We ran r²SCAN+rVV10 on the As$_{2}$Ir$_{2}$SeTe (100) surface (space group P2$_{1}$) and found that its surface energy is 1.47 J/m². We ran r2SCAN on BCLa$_{2}$ (space group C2/m) (remark: the magnetic order is undecided) and found that its net magnetic moment is 0.04 μB per atom. When AlBe$_{2}$CuS$_{4}$ (space group Pc) is calculated with HSE06, the calculated least direct gap is 4.07 eV. We ran r2SCAN on Au$_{9}$K$_{2}$Mg (space group Pmm2) and found that its formation energy is -0.30 eV per atom. We ran r²SCAN+rVV10, against HSE06's band edges on Ni on Cu's site in LiCuAl2Te4 (space group I-4) and found that its defect's donor level, below the conduction-band bottom is 2.05 eV, its defect's acceptor level, above the valence-band top is 1.74 eV, its defect's deepest level, from the nearer band edge is 0.88 eV, its peak energy of the acceptor's emission is 1.54 eV and its defect's classical barrier to capture is 2.96 eV. When BiPO4 (space group I41/amd) is calculated with DD-RSH-CAM with spin-orbit coupling, the calculated band gap is 6.17 eV. In the lab, BiPO4 (phase not stated) shows a band gap of 4.2 eV (approximate value). We ran r2SCAN on Ca3B2N4 (space group Pm-3m) (no spin) and found that its formation energy is -1.33 eV per atom. Experiment gives Ca3B2N4 (phase not stated) a formation enthalpy of -1062.1 kJ/mol (298 K, oxide melt solution calorimetry). When the CaDy$_{2}$O$_{4}$ (100) surface (space group Fd-3m) (against: CdTe) is calculated with HSE06, as a correction to r²SCAN+rVV10 (remark: 4f levels left out), the ionisation energy by HSE06 is 5.95 eV and the electron affinity by HSE06 is 0.28 eV. When F$_{4}$Mg$_{13}$O$_{28}$Sb$_{4}$Zn$_{7}$ (space group I-42m) is calculated with r2SCAN, the shear modulus is 65 GPa and the Young's modulus is 168 GPa. When O$_{5}$PbTi$_{2}$ (space group Pnma) (spin polarisation off) is calculated with r²SCANh, the volume is 13.0 Å³ per atom. We ran r²SCAN+rVV10, with faces that a learned potential relaxed and DFT didn't on Bi$_{2}$O$_{4}$Zn (space group P2$_{1}$/c) and found that its formation energy of a 5 nm particle, from slabs that a learned potential relaxed and DFT didn't is -1.327 eV per atom. We ran r2SCAN on Ho2ZrRe2Si3 (space group Cmcm) and found that its density is 9.83 g/cm³, its energy above competing phases is 98 meV/atom and its states at Fermi level is 0.48 per eV per atom. We ran r2SCAN on the AlFe$_{3}$Sc$_{2}$ (21-30) surface (space group P6$_{3}$/mmc) and found that its surface energy is 2.00 J/m². We ran r2SCAN on Bi$_{2}$O$_{12}$S$_{3}$ (space group C2/c) and found that its depth of the self-trapped hole's level is 3.25 eV and its hole self-trapping energy is 1.17 eV. We ran r²SCAN, against HSE06's band edges on an Al-on-Ti substitution (Al$_{Ti}$) in N$_{2}$O$_{3}$Ti$_{3}$ (space group Cmc2$_{1}$) and found that its defect's donor level, below the conduction-band bottom is 1.57 eV, its defect's acceptor level, above the valence-band top is 1.19 eV and its defect's deepest level, from the nearer band edge is 1.19 eV. We ran r²SCAN+rVV10 on HgS$_{4}$Ta$_{2}$ (space group P1) and found that its formation energy is -1.04 eV per atom. We ran learned potential, on a structure that it relaxed and DFT didn't on the BCo$_{4}$Si$_{3}$ (11-20) surface (space group R3) (slab: large) and found that its adsorption energy of H2O by a learned potential, on a structure that it relaxed and DFT didn't is -0.40 eV, its adsorption energy of NH3 by a learned potential, on a structure that it relaxed and DFT didn't is -0.92 eV and its adsorption energy of H2O less that of NH3 by a learned potential, on a structure that it relaxed and DFT didn't is 0.52 eV. We ran r²SCAN+U on LaNiO2(O2) (space group P-1) and found that its shear modulus is 45 GPa and its Young's modulus is 119 GPa. We ran r²SCAN+U on O$_{6}$Si$_{2}$W (space group Pbcn) and found that its formation energy is -2.67 eV per atom. When the (100) surface of Cu27Se16 (space group Pmm2) is calculated with r2SCAN, the surface energy is 0.41 J/m². When the B$_{3}$CN$_{2}$Rb$_{2}$Sr (001) surface (space group C2) is calculated with r²SCAN+rVV10, the surface energy is 0.16 J/m². When Al2HfO5 (space group Cmcm) is calculated with HSEsol, of the electrons alone, at long wavelengths, the refractive index is 1.800 and the birefringence is 0.065. We ran r2SCAN on BaCu$_{2}$Te$_{2}$ (space group I4/mmm) and found that its calculated least direct gap is 0.41 eV. When Bi$_{4}$Nb$_{11}$O$_{36}$Ru (space group P-1) is calculated with r2SCAN, the density is 6.33 g/cm³, the energy above competing phases is 20 meV/atom and the cohesive energy is 6.10 eV/atom.